r2SCAN meta-GGA predicts that VCr4GaSi2 (#140) has a ρ_calc of 5.95 g cm⁻³, an energy above the convex hull of competing phases of 57 meV/atom, a cohesive energy Ec of 4.06 eV per atom and an electronic density of states at the Fermi level N(EF) of 0.59 per eV per atom.

DFT (PBE) gives CaGaGeH (#156) a ρ_calc of 4.25 g cm⁻³, an energy above the convex hull of competing phases of -10 meV/atom and a cohesive energy Ec of 3.06 eV per atom.

r2SCAN meta-GGA predicts that La3Lu4Th4 (#139) has a ρ_calc of 9.54 g cm⁻³, a cohesive energy Ec of 4.76 eV per atom and an electronic density of states at the Fermi level N(EF) of 1.337 per eV per atom.

r2SCAN+U predicts that NaNi3O6 (C2/m) has a ρ_calc of 4.27 g cm⁻³ and an energy above the convex hull of competing phases of 28 meV/atom.

DFT (PBE) gives H2Si2CO3 (#5) a ρ_calc of 2.06 g cm⁻³, an energy above the convex hull of competing phases of 24 meV/atom and a cohesive energy Ec of 5.51 eV per atom.

r2SCAN meta-GGA predicts that KCd4P3 (Amm2) has a ρ_calc of 4.69 g cm⁻³ and a cohesive energy Ec of 2.17 eV per atom.

DFT (PBE) predicts that copper thiochromite (CuCr2S4) (#12) has a ρ_calc of 4.37 g cm⁻³, an energy above the convex hull of competing phases of 84 meV/atom, a cohesive energy Ec of 3.99 eV per atom and an electronic density of states at the Fermi level N(EF) of 0.61 per eV per atom.

r2SCAN+rVV10 predicts that Li2CuAlP2 (I-42d) has a ρ_calc of 3.12 g cm⁻³, an energy above the convex hull of competing phases of 32 meV/atom and a cohesive energy Ec of 3.67 eV per atom.

DFT (PBE) gives rock-salt VH (Fm-3m) a ρ_calc of 5.63 g cm⁻³, an energy above the convex hull of competing phases of 23 meV/atom, a cohesive energy Ec of 3.98 eV per atom and an electronic density of states at the Fermi level N(EF) of 0.84 per eV per atom. In the lab, VH (phase not stated) shows a density of 5.4 g/cm³.

r2SCAN meta-GGA gives Cs2AgCrCl6 (R-3m) a ρ_calc of 3.79 g cm⁻³, an energy above the convex hull of competing phases of -9 meV/atom and a cohesive energy Ec of 3.27 eV per atom.

r2SCAN+D4 gives AsHBr2 (#4) a ρ_calc of 3.97 g cm⁻³ and an energy above the convex hull of competing phases of 26 meV/atom.

r2SCAN+rVV10 gives KNaMn2O4 (#11) a ρ_calc of 4.07 g cm⁻³ and a cohesive energy Ec of 4.61 eV per atom.

r2SCAN meta-GGA predicts that SrRuSbF (#129) has a ρ_calc of 6.68 g cm⁻³, an energy above the convex hull of competing phases of 23 meV/atom, a cohesive energy Ec of 4.79 eV per atom and an electronic density of states at the Fermi level N(EF) of 0.25 per eV per atom.

r2SCAN meta-GGA predicts that KBaScH6 (#187) (no spin) has a ρ_calc of 3.09 g cm⁻³ and a cohesive energy Ec of 2.82 eV per atom.

DFT (PBE) gives RbLaS2 (#166) a ρ_calc of 3.85 g cm⁻³, an energy above the convex hull of competing phases of -147 meV/atom and a cohesive energy Ec of 4.69 eV per atom.

r2SCAN+rVV10 predicts that KTl2PdCl5 (P4/mmm) (no spin) has a ρ_calc of 4.74 g cm⁻³, a cohesive energy Ec of 3.11 eV per atom and an electronic density of states at the Fermi level N(EF) of 0.137 per eV per atom.